First-principles data

Task: estimate the r2SCAN result for HfNi2Si2 (1 0 1) [I4/mmm] (outermost layer a half layer of Hf, subsurface Ni).
Answer: E_surf 2.33 J/m2

Q: What does r2SCAN give for SrGeWO6 (11-22) [P312] (outermost layer a half layer of O, subsurface O, a half layer of O and SrGeW)?
A: The E_surf is 0.77 J/m2.